single H2S molecule on free-standing monolayer hexagonal BN with a ten-atom hole made of two fused rings, each of the 8 atoms at its rim capped by one H, weakly bound in the physisorption well above the upper face, relaxed defect asymmetric between its faces; r²SCAN+rVV10; height of its centre of mass above the sheet's mid-plane: 1.99 Å; in-plane c.m. offset from the middle of the defect: 0.23 Å; angle between the line from the molecule's S to the mean of its H and the normal that points away from the sheet: 65 degrees; net Bader charge on the molecule: 0.02 e; closest approach of the molecule's H atoms to the sheet's H atoms: 2.58 Å; smallest separation between sulfur in the molecule and hydrogen in the sheet: 2.90 Å